First-principles data

## polar orthorhombic Hf0.5Zr0.5O2 (space group 29) with a cation-site Ge fraction of 3.12%, zero stress, one Zr16Hf15GeO64 special quasirandom structure (SQS)
r2SCAN+rVV10 results
mean static permittivity (at fixed strain): 23.2
static permittivity along the long axis a (at fixed strain): 19.8
static permittivity along b (at fixed strain): 25.2
static permittivity along the polar axis c (at fixed strain): 24.6

## monoclinic (P21/c) ZrO2 with Y on 12.5% of the cation sites and compensating vacancies on 3.12% of the O sites, with the dopants clustered on neighbouring sites, σ = 0, Zr28Y4O62 supercell
PBEsol results
mean static permittivity (at fixed strain): 19.7
mean optical permittivity: 5.09
lowest principal static permittivity (at fixed strain): 17.0
middle principal static permittivity (at fixed strain): 20.1
highest principal static permittivity (at fixed strain): 22.1

## monoclinic HfO2 (P21/c) with uncompensated O vacancies on 3.12% of O sites, in its most stable orientation for a coherent match to the (001) plane of the polar polymorph under 0% biaxial strain, Hf32O62 supercell
PBEsol results
remark: not checked against measurements
mean static permittivity (at fixed strain): 18.6
static permittivity normal to the film (at fixed strain, with its long axis along the film's normal and its twofold axis in the film's plane): 15.4
mean optical permittivity: 5.52
lowest principal static permittivity (at fixed strain): 15.1
middle principal static permittivity (at fixed strain): 19.9
highest principal static permittivity (at fixed strain): 20.8

## tetragonal polymorph of ZrO2 (P42/nmc) with titanium replacing 6.25% of the host cations, coherent with the (111) plane of the polar phase at 0% biaxial strain, in its own most stable orientation, one SQS supercell (Zr30Ti2O64)
r2SCAN results
remark: the same calculation in r2SCAN+rVV10 missed its lab check; the tetragonal cell is distorted, and is tetragonal only on average
mean static permittivity (at fixed strain): 60.0
static permittivity normal to the film (at fixed strain, with its fourfold axis at about 55° to the film's normal): 40.7
lowest principal static permittivity (at fixed strain): 18.6
middle principal static permittivity (at fixed strain): 48.9
highest principal static permittivity (at fixed strain): 112.6

## monoclinic (P21/c) HfO2 with Al on 6.25% of the cation sites, Ti on 3.12% of the cation sites and compensating vacancies on 1.56% of the O sites, stress-free, one quasi-random Hf29Al2TiO63 cell
r2SCAN results
mean static permittivity (at fixed strain): 18.3
lowest principal static permittivity (at fixed strain): 15.0
middle principal static permittivity (at fixed strain): 18.7
highest principal static permittivity (at fixed strain): 21.2

## polar o-HfO2 with 12.5% of the cations replaced by Eu and 3.12% of the O sites left vacant as compensation, zero stress, one Hf28Eu4O62 special quasirandom structure (SQS)
PBEsol results
mean static permittivity (at fixed strain): 23.8
static permittivity along the long axis a (at fixed strain): 20.7
static permittivity along b (at fixed strain): 24.3
static permittivity along the polar axis c (at fixed strain): 26.2

## perovskite BaTiO3 with 2 Al for Ti and 1 O vacancy in 8 formula units, lowest arrangement found, stress-free, space group P4mm, pseudocubic axes a ≤ b ≤ c, single domain at 0 K and fixed strain
r2SCAN+rVV10 with PBEsol's Born charges and ε∞ results
remark: this method missed its lab check; the cell is polar, so this may be a frozen ferroelectric's response
mean static permittivity: 102
static permittivity along a: 141
static permittivity along b: 141
static permittivity along c: 22.4

## tetragonal (P42/nmc) HfO2 with Cr on 6.25% of the cation sites and compensating vacancies on 1.56% of the O sites, stress-free, one quasi-random Hf30Cr2O63 cell
HSE06 results
remark: the same calculation in r2SCAN+rVV10 missed its lab check; the tetragonal cell is distorted, and is tetragonal only on average; functionals disagree widely
mean static permittivity (at fixed strain): 34.4
lowest principal static permittivity (at fixed strain): 17.6
middle principal static permittivity (at fixed strain): 33.9
highest principal static permittivity (at fixed strain): 51.8

## O-deficient, Pb-doped monoclinic Hf0.5Zr0.5O2 (P21/c), 6.25% of cation sites holding Pb and 3.12% of O sites empty for charge neutrality, zero stress, one Hf15Zr15Pb2O62 special quasirandom structure (SQS)
r2SCAN+rVV10 results
mean static permittivity (at fixed strain): 19.8
lowest principal static permittivity (at fixed strain): 16.7
middle principal static permittivity (at fixed strain): 21.1
highest principal static permittivity (at fixed strain): 21.8

## anatase-phase TiO2 with 2 In substituted for Ti and 1 O atom removed in a cell of 12 formula units, lowest in energy of the arrangements tried, relaxed to σij = 0, P1 space group, ideal anatase frame with a ≤ b, one domain, fixed-strain response at 0 K
r2SCAN+rVV10 with PBEsol's Born charges and ε∞ results
remark: this method missed its lab check
mean static permittivity: 34.9
static permittivity along a: 39.0
static permittivity along b: 44.3
static permittivity along c: 21.4

## perovskite compound CaHfO3, (001) film coherently strained by -3% in plane, P21/m, pseudocubic frame with a ≤ b, monodomain at 0 K and fixed strain
r2SCAN+rVV10 with PBEsol's Born charges and ε∞ results
remark: not checked against measurements
mean static permittivity: 25.7
static permittivity normal to the film: 30.9
static permittivity along a: 17.5
static permittivity along b: 28.8
static permittivity along c: 30.9

## Pca2₁ Hf0.5Zr0.5O2 with In on 12.5% and Nb on 12.5% of the cation sites, zero stress, one Hf12Zr12In4Nb4O64 special quasirandom structure (SQS)
LDA results
mean static permittivity (at fixed strain): 24.3
static permittivity along the long axis a (at fixed strain): 21.6
static permittivity along b (at fixed strain): 26.5
static permittivity along the polar axis c (at fixed strain): 24.8

## monoclinic (P21/c) Hf0.5Zr0.5O2 with Al on 3.12% of the cation sites and Ta on 3.12% of the cation sites, stress-free, one quasi-random Hf15Zr15AlTaO64 cell
LDA results
mean static permittivity (at fixed strain): 18.7
lowest principal static permittivity (at fixed strain): 15.3
middle principal static permittivity (at fixed strain): 19.5
highest principal static permittivity (at fixed strain): 21.3

## monoclinic P21/c Hf0.5Zr0.5O2 doped with 9.38% Ge on the cation sites, zero stress, one Zr15Hf14Ge3O64 special quasirandom structure (SQS)
HSE06 results
mean static permittivity (at fixed strain): 18.4
lowest principal static permittivity (at fixed strain): 15.9
middle principal static permittivity (at fixed strain): 18.8
highest principal static permittivity (at fixed strain): 20.6

## polar orthorhombic (Pca21) Hf0.5Zr0.5O2 with Sn on 6.25% of the cation sites and uncompensated vacancies on 3.12% of the O sites, stress-free, one quasi-random Hf15Zr15Sn2O62 cell
r2SCAN results
remark: not checked against measurements
mean static permittivity (at fixed strain): 24.6
mean optical permittivity: 5.04
static permittivity along the long axis a (at fixed strain): 21.7
static permittivity along b (at fixed strain): 26.0
static permittivity along the polar axis c (at fixed strain): 26.0

## tantalum- and nitrogen-doped tetragonal HfO2 (space group P42/nmc) with Ta on 3.12% of the cation sites and N on 1.56% of the anion sites, zero stress, one Hf31TaO63N special quasirandom structure (SQS)
LDA results
remark: the same calculation in r2SCAN+rVV10 missed its lab check; the cell is held, and may deform if free; functionals disagree widely
mean static permittivity (at fixed strain): 58.0
lowest principal static permittivity (at fixed strain): 18.6
middle principal static permittivity (at fixed strain): 77.0
highest principal static permittivity (at fixed strain): 78.4

## O-deficient, Ni-doped monoclinic ZrO2 (P21/c), 9.38% of cation sites holding Ni and 4.69% of O sites empty for charge neutrality, zero stress, one Zr29Ni3O61 special quasirandom structure (SQS)
r2SCAN+rVV10 results
mean static permittivity (at fixed strain): 18.5
lowest principal static permittivity (at fixed strain): 16.2
middle principal static permittivity (at fixed strain): 18.8
highest principal static permittivity (at fixed strain): 20.5

## ZrO2, tetragonal, S.G. P42/nmc, relaxed lattice, no epitaxial constraint
PBEsol results
remark: the same calculation in r2SCAN+rVV10 missed its lab check
mean static permittivity (at fixed strain): 51.5
lowest principal static permittivity (at fixed strain): 19.5
middle principal static permittivity (at fixed strain): 66.8
highest principal static permittivity (at fixed strain): 68.3

## O-deficient, Sc-doped monoclinic HfO2 (P21/c), 6.25% of cation sites holding Sc and 1.56% of O sites empty for charge neutrality, coherent with the (111) plane of the polar phase at -2% biaxial strain, in its own most stable orientation, one SQS supercell (Hf30Sc2O63)
PBEsol results
remark: not checked against measurements; the monoclinic phase is strongly distorted
mean static permittivity (at fixed strain): 21.1
static permittivity normal to the film (at fixed strain, with its long axis at about 55° to the film's normal, its twofold axis at about 55° to the film's normal and the normal within its acute angle): 21.3
mean optical permittivity: 4.92
lowest principal static permittivity (at fixed strain): 15.7
middle principal static permittivity (at fixed strain): 20.5
highest principal static permittivity (at fixed strain): 27.1

## monoclinic P21/c HfO2 doped with 6.25% Si on the cation sites, zero stress, one Hf30Si2O64 special quasirandom structure (SQS)
r2SCAN results
mean static permittivity (at fixed strain): 17.3
lowest principal static permittivity (at fixed strain): 14.7
middle principal static permittivity (at fixed strain): 17.5
highest principal static permittivity (at fixed strain): 19.6

## polar o-HfO2 with 6.25% of the cations replaced by Mg and 3.12% of the O sites left vacant as compensation, zero stress, one Hf30Mg2O62 special quasirandom structure (SQS)
PBEsol results
mean static permittivity (at fixed strain): 21.9
static permittivity along the long axis a (at fixed strain): 19.4
static permittivity along b (at fixed strain): 23.1
static permittivity along the polar axis c (at fixed strain): 23.2

## tetragonal (P42/nmc) ZrO2 co-doped with Al on 6.25% and Sc on 6.25% of the cation sites, with compensating vacancies on 3.12% of the O sites, zero stress, one Zr28Al2Sc2O62 special quasirandom structure (SQS)
PBEsol results
remark: the same calculation in r2SCAN+rVV10 missed its lab check; the tetragonal cell is distorted, and is tetragonal only on average
mean static permittivity (at fixed strain): 34.0
lowest principal static permittivity (at fixed strain): 25.3
middle principal static permittivity (at fixed strain): 35.1
highest principal static permittivity (at fixed strain): 41.6

## polar o-phase Hf0.5Zr0.5O2 (Pca2_1) doped with Al on 6.25% of cation sites, with 1.56% of the O sites vacant for charge compensation and a further 1.56% vacant uncompensated, zero stress, one Hf15Zr15Al2O62 special quasirandom structure (SQS)
r2SCAN+rVV10 results
remark: not checked against measurements
mean static permittivity (at fixed strain): 24.5
mean optical permittivity: 4.99
static permittivity along the long axis a (at fixed strain): 20.6
static permittivity along b (at fixed strain): 25.0
static permittivity along the polar axis c (at fixed strain): 27.7

## oxygen-deficient Al-doped rutile TiO2 (2 Ti-site Al and 1 O vacancy in 8 f.u.), (110) film, biaxial strain η = -1%, minimum-energy configuration among those sampled, Cm space group, ideal rutile coordinates with a ≤ b, single domain, strain-clamped, at 0 K
r2SCAN+rVV10 with PBEsol's Born charges and ε∞ results
remark: this method missed its lab check; undoped rutile TiO2 comes out much too soft
mean static permittivity: 32.4
static permittivity normal to the film: 27.1
static permittivity along a: 25.2
static permittivity along b: 25.2
static permittivity along c: 46.6

## oxygen-deficient Ba-doped rutile TiO2 (1 Ti-site Ba and 1 O vacancy in 12 f.u.), minimum-energy configuration among those tried, relaxed to σ = 0, SG P1, ideal rutile axes a ≤ b, one domain, 0 K, constant strain
LDA results
remark: the same calculation in r2SCAN+rVV10 missed its lab check; the rutile cell is probably only metastable; the rutile cell is partly reconstructed; the rutile cell can't hold a distortion that may lower it; the cell is polar, so this may be a frozen ferroelectric's response; undoped rutile TiO2 comes out much too soft
mean static permittivity: 80.8
static permittivity along a: 57.9
static permittivity along b: 68.0
static permittivity along c: 117

## anatase TiO2 with 2 Ti replaced by Zr in a supercell of 8 formula units, single SQS, relaxed to zero stress, space group P-1, ideal anatase axes with a ≤ b, single domain at 0 K and constant strain
r2SCAN+rVV10 with PBEsol's Born charges and ε∞ results
remark: this method missed its lab check
mean static permittivity: 50.8
static permittivity along a: 77.0
static permittivity along b: 50.1
static permittivity along c: 25.3

## tetragonal P42/nmc Hf0.5Zr0.5O2 with Sc substituting 18.8% of the cation sites and charge-compensating vacancies on 4.69% of the O sites, zero stress, one Hf13Zr13Sc6O61 special quasirandom structure (SQS)
LDA results
remark: the same calculation in r2SCAN+rVV10 missed its lab check; nearer to cubic than to tetragonal
mean static permittivity (at fixed strain): 30.8
lowest principal static permittivity (at fixed strain): 26.4
middle principal static permittivity (at fixed strain): 30.4
highest principal static permittivity (at fixed strain): 35.8

## tetragonal ZrO2 in P42/nmc with Ce on 12.5% of cation sites, dopants filling adjacent cation planes in sequence, normal to b of the polar phase, σ = 0, Zr28Ce4O64 supercell
r2SCAN results
remark: the same calculation in r2SCAN+rVV10 missed its lab check
mean static permittivity (at fixed strain): 55.0
lowest principal static permittivity (at fixed strain): 20.6
middle principal static permittivity (at fixed strain): 69.1
highest principal static permittivity (at fixed strain): 75.4

## tetragonal P42/nmc Hf0.5Zr0.5O2 with Sc substituting 6.25% of the cation sites and charge-compensating vacancies on 1.56% of the O sites, coherent with the (111) plane of the polar phase at -3% biaxial strain, in its own most stable orientation, one SQS supercell (Hf15Zr15Sc2O63)
r2SCAN results
remark: the same calculation in r2SCAN+rVV10 missed its lab check; the tetragonal cell is distorted, and is tetragonal only on average
mean static permittivity (at fixed strain): 21.4
static permittivity normal to the film (at fixed strain, with its fourfold axis at about 55° to the film's normal): 17.5
lowest principal static permittivity (at fixed strain): 16.4
middle principal static permittivity (at fixed strain): 20.3
highest principal static permittivity (at fixed strain): 27.6

## tetragonal P42/nmc Hf0.5Zr0.5O2 with Mg substituting 6.25% of the cation sites and charge-compensating vacancies on 3.12% of the O sites, zero stress, one Hf15Zr15Mg2O62 special quasirandom structure (SQS)
r2SCAN results
remark: the same calculation in r2SCAN+rVV10 missed its lab check; the tetragonal cell is distorted, and is tetragonal only on average
mean static permittivity (at fixed strain): 30.8
lowest principal static permittivity (at fixed strain): 20.4
middle principal static permittivity (at fixed strain): 32.0
highest principal static permittivity (at fixed strain): 40.1

## anatase TiO2 with 1 N for O and 1 interstitial H in 8 formula units, lowest arrangement found, stress-free, space group Cm, the ideal anatase cell's axes a ≤ b, single domain at 0 K and fixed strain
LDA results
remark: the same calculation in r2SCAN+rVV10 missed its lab check
mean static permittivity: 43.2
static permittivity along a: 48.9
static permittivity along b: 53.5
static permittivity along c: 27.2

## monoclinic (P21/c) ZrO2 with N on 3.12% of the anion sites and compensating vacancies on 1.56% of the O sites, clamped to the polar phase's (111) plane at -2% biaxial strain, in its own lowest orientation, Zr32O61N2 cell
PBEsol results
remark: not checked against measurements; the monoclinic phase is strongly distorted
mean static permittivity (at fixed strain): 23.5
static permittivity normal to the film (at fixed strain, with its long axis at about 55° to the film's normal, its twofold axis at about 55° to the film's normal and the normal within its acute angle): 23.9
mean optical permittivity: 5.41
lowest principal static permittivity (at fixed strain): 18.4
middle principal static permittivity (at fixed strain): 23.7
highest principal static permittivity (at fixed strain): 28.6